Calculated properties

Calculations on HfSn3SSe7 (space group No. 156) (biaxial ε_∥ = +1.2%, (0001) plane) with B3LYP yield a theoretical VBM–CBM gap of 1.6 eV. With HISS, we obtain for Hf5Mo (space group No. 65) a theoretical VBM–CBM gap of 0.0 eV.